DFT results

AlN(0001) surface with three F atoms per four surface Al atoms, C atom (bonded to 3 H and Si, and to Al of the surface) of intact adsorbed SiMe3(NMe2), coverage 1.00 per nm²
functional: HSE06 ΔSCF on r2SCAN+rVV10 geometries
remark: not checked against measurements; the slab has an unscreened polarization field; a bond of the surface opens
core-level C 1s binding-energy shift (relative to C bonded to 3 H and Si in gaseous SiMe3(NMe2)): 0.72 eV

protolytic cleavage of a ligand from HfF4 by HN(CH3)2 yielding Hf(N(CH3)2)F3 and HF in the gas phase
functional: PBE0-D3(BJ)//ωB97X-D3(BJ)
remark: the same calculation in ωB97M-V missed its lab check on transition metals' reaction enthalpies
reaction enthalpy at 298 K: 97.5 kJ/mol

elementary step N2* → 2N* on the Pt(111) surface
functional: harmonic transition-state theory on r2SCAN+rVV10//rev-vdW-DF2
remark: the same calculation in rev-vdW-DF2 missed its lab check on barriers
log10 of the forward rate constant in s⁻¹ (200 °C): -21.0
log10 of the forward rate constant in s⁻¹ (300 °C): -15.3
log10 of the forward rate constant in s⁻¹ (400 °C): -11.3
log10 of the backward rate constant in s⁻¹ (300 °C, per site at unit coverages): -10.6
log10 of the reaction probability per collision from the gas (300 °C): -26.9

baddeleyite-type hafnia, complex formed by W substituting for Hf and the H interstitial, net spin 2 μB at charge -1 and 1 μB at charge -2, in a metastable form at charge -2
functional: DD-r2SCAN
remark: such values missed their lab check
relaxation energy (charge -1, from the geometry of charge -2): 1.33 eV
Huang Rhys factor (charge -1, from the geometry of charge -2): 46
effective phonon energy (charge -1, along the -1/-2 configuration coordinate): 25 meV
effective phonon energy (charge -2, along the -1/-2 configuration coordinate): 22 meV

In-Ga-Zn oxide (amorphous, 2:3:1 metal atomic ratio), O atom (of a hydroxyl; neighbours Ga at 1.91 Å (which has 5 O), In at 2.37 Å (6 O); H at 0.974 Å; 0.97 Å from the defect) at interstitial H (charge +1; as a hydroxyl; nearest metals Ga at 2.3 Å, Ga at 2.6 Å, In at 2.6 Å, In at 3.0 Å and Ga at 3.0 Å), 1 eV broadening, energy scale calibrated to ZnO's measured peak
functional: LAK with a full core hole on r2SCAN geometries
remark: such values missed their lab check; a learned potential made the glass
onset of the O K-edge absorption (where the cross-section reaches 0.25 Mb): 533.31 eV
centroid of the O K-edge absorption (over 528 to 548 eV): 539.20 eV
peak energy of the O K-edge absorption (1st of 2 peaks): 536.1 eV
peak energy of the O K-edge absorption (2nd of 2 peaks): 538.1 eV

single H adatom on the Re(0001) surface
functional: RPBE
remark: not checked against measurements
adsorption energy from the free atom (negative if bound): -2.933 eV

amorphous InGaZnO4 of low density (5.24 g/cm³), Ga atom (neighbours O at 1.84, 1.86 and 1.89 Å; H at 1.53 Å; nearest metal Zn at 2.85 Å; 1.53 Å from the defect) at an O vacancy with one H 3.9 Å away (charge -1; as H on metal; the missing O was bonded to 2 In and 1 Ga; the metals nearest to the vacant site are In at 1.6 Å, In at 2.0 Å, In at 2.9 Å, In at 3.5 Å and Ga at 3.5 Å)
functional: DFT-r2SCAN
remark: such values missed their lab check; a learned potential made the glass; metals trap two of the electrons, and in HSE06 such forms are almost never as stable as charge +1
quadrupole coupling C_Q of ⁷¹Ga: -27.0 MHz
field-gradient asymmetry η: 0.09

Ir(cyclo[CCH2CH2CHCHCH2CH2CH])* ⟶ Ir* + cyclo[CCH2CH2CHCHCH2CH2CH]* over iridium(111) with a preadsorbed N density of 3.9 nm⁻², 1.03 nm² cell
functional: harmonic transition-state theory on RPBE//rev-vdW-DF2
remark: the layer rearranges into a higher form than its reference, and a lower one may exist; a lower path may have been missed; DFT didn't follow the whole path; the saddle is mainly another motion than the bond's breaking
log10 of the backward rate constant in s⁻¹ (300 °C, per site at unit coverages): 0.3

amorphous In-Ga-Zn oxide (In:Ga:Zn = 1:2:1), Ga atom (neighbours O at 1.81, 1.83, 1.83 and 1.89 Å; nearest metal Ga at 3.04 Å), defect-free, quenched sample 6
functional: HSE06 ΔSCF on r2SCAN geometries
remark: not checked against measurements; a learned potential made the glass
core-level Ga 2p binding-energy shift (relative to its element's mean in the defect-free film): 0.22 eV

charge-compensated La/Sc co-doped polar orthorhombic ZrO2 (Pca2_1) with La on 6.25% and Sc on 6.25% of cation sites and vacancies on 3.12% of O sites, stress-free, one quasi-random Zr28La2Sc2O62 cell, uniform polarization reversal with oxygen crossing the cation planes, through Pbcm
functional: r2SCAN+rVV10
remark: not checked against measurements; a more distorted form of the stress-free polar phase is lower
switching barrier: 125.4 meV per formula unit
energy of the reversed state relative to the start, with the dopants left in place: -8.0 meV per formula unit
spontaneous polarization (half the charge switched along c): 68.0 μC/cm²

surface reaction CCCHCHCC_ads → CHCHCC_ads + C2_ads at the Si/Ti-terminated (0001) surface of Ti5Si3
functional: RPBE//rev-vdW-DF2
remark: the program warned about an electronic state
activation barrier from the adsorbed reactant: 1.21 eV

initial complex formed between GaClF2 and HCl in the gas phase before protolytic cleavage to GaCl2F and HF, singlet
functional: PW6B95-D3(BJ)//ωB97X-D3(BJ)
remark: not checked against measurements
enthalpy at 298 K relative to the separated reactants: -37.4 kJ/mol

α-cristobalite SiO2(101) with an F coverage of 4.9 nm⁻², etch step (*O)SiF3 + Cl(g) → *O• + SiClF3(g) (Cl• breaking the last Si-O back bond, from the Si side; once the site has reacted with 2 HF), 1.63 nm² cell
functional: HSE06-D3(BJ)//r2SCAN+rVV10 with a ωB97M-V cluster correction
remark: not checked against measurements; without the halogen atom's spin-orbit coupling
adsorption energy before reaction (negative if bound): -0.18 eV
reaction energy (from the separated reactants to the separated products): 1.44 eV
reaction energy (from the separated reactants to the adsorbed products, before desorption): 1.05 eV

intermediate of the gas-phase silylation Cu(dmap)2 + SiH2Cl2 → Cu(SiHCl2)(dmap) + Hdmap, doublet, whose only reacting bonds are the old Cu-O and the new H-O; Hdmap: 1-dimethylamino-2-propanol, dmap: 1-dimethylamino-2-propoxide
functional: PW6B95-D3(BJ)//ωB97X-D3(BJ)
remark: not checked against measurements
enthalpy at 298 K relative to the separated reactants: 33.5 kJ/mol

amorphous Zr2Al2O7 with one added Ir atom, charge -1, Fermi level at mid-gap, mean over cells' lowest sites
functional: HSE06 on r2SCAN geometries
remark: not checked against measurements; a learned potential made the glass
solution energy (against a free Ir atom): -1.82 eV

reaction Rh(Me-amd)(CO)2* → Rh(CH3NC(CH3)NCH2)(CO)2* + H* on Rh(111), Me-amd: N,N'-dimethylacetamidinate
functional: harmonic transition-state theory on rev-vdW-DF2
remark: this method missed its lab check on barriers; a ligand is bound by another atom than usual
log10 of the forward rate constant in s⁻¹ (200 °C): 8.0
log10 of the forward rate constant in s⁻¹ (300 °C): 9.0
log10 of the forward rate constant in s⁻¹ (400 °C): 9.8

atomic O adsorbed on Al-terminated NiAl(100)
functional: rev-vdW-DF2
shortest bond from adsorbate O to surface Al: 1.76 Å

bare β-Si3N4(0001), N atom (bonded to C and Ta) of intact adsorbed Ta(NtBu)(NEt2)3, coverage 0.67 per nm²
functional: PBEsol ΔSCF on r2SCAN+rVV10 geometries
remark: not checked against measurements; the surface is metastable, as it has a lower form
core-level N 1s binding-energy shift (relative to N bonded to C and Ta in gaseous Ta(NtBu)(NEt2)3): 1.44 eV

clean (110) surface of molybdenum, band of the bend of CH bonded to two C and Co (mixed with the C-C stretch of CH bonded to two C and Co; the highest in wavenumber of 6 such; 2 modes per cell) at the reacting site after the step CoCp(CO)2 → Co(C5H5)(CO)* + CO*, 1.1 nm² cell
functional: r2SCAN+rVV10
remark: such values missed their lab check in r2SCAN+rVV10; the product may have lower forms
harmonic wavenumber of the band's lowest mode: 1431 cm-1
harmonic wavenumber of the band's highest mode: 1436 cm-1

the reaction Ru(CH2CHCHCH2)(PhEt)* → Ru(CH2CHCHCH)(PhEt)* + H* on Ru(0001) precovered with 0.6 PhEt per nm², 1.59 nm² cell, PhEt: ethylbenzene
functional: harmonic transition-state theory on optB88-vdW//rev-vdW-DF2
remark: the same calculation in rev-vdW-DF2 missed its lab check on clean surfaces' barriers; a bond is so stretched that an adsorbate may be little more than its pieces; may be too fast, as any rise to the separated fragments isn't counted
log10 of the forward rate constant in s⁻¹ (200 °C): 9.4
log10 of the forward rate constant in s⁻¹ (300 °C): 9.9
log10 of the forward rate constant in s⁻¹ (400 °C): 10.2

tungsten (W) [Im-3m, #229], ordered substitutional alloy with Mn occupying 1/16 of the W sites, neutral W15Mn cell of symmetry Pm-3m, in tension along [100], other stresses relaxed
functional: DFT-PBEsol
remark: may be of another magnetic state
true tensile stress (at 1% tensile strain): 3.79 GPa
true tensile stress (at 2.5% tensile strain): 9.05 GPa
true tensile stress (at 5% tensile strain): 16.7 GPa
true tensile stress (at 7.5% tensile strain): 22.5 GPa
true tensile stress (at 10% tensile strain): 25.7 GPa
true tensile stress (at 12.5% tensile strain): 26.7 GPa

splitting of adsorbed TiBr4 into adsorbed TiBr3 and one bromine adatom on Al-terminated Al3Ti(110) with aluminum predeposited at an areal density of 17.1 atoms/nm², 1.4 nm² cell
functional: r2SCAN+rVV10//rev-vdW-DF2
remark: the same calculation in rev-vdW-DF2 missed its lab check on clean surfaces' barriers; DFT didn't follow the whole path; it binds differently on the clean surface; the clean surface's value is doubtful
energy of the transition state less that on the clean surface, both relative to the gas: 1.63 eV

isolated In adatom on free-standing 1H-phase monolayer MoS2 with one S vacancy in the top surface, strained biaxially by +6% (tensile), at the transition state for passing through
functional: r2SCAN+rVV10
deformation energy of the sheet: 2.84 eV

an extra Y atom in fluorosilicate glass (SiOF) with 7% F, charge 0, mean over cells' lowest sites
functional: DFT-r2SCAN
remark: the glass is a bond-switching model; charge or spin leaves the guest in some cells
Bader charge of Y: 2.23 e
net spin moment: 1 μB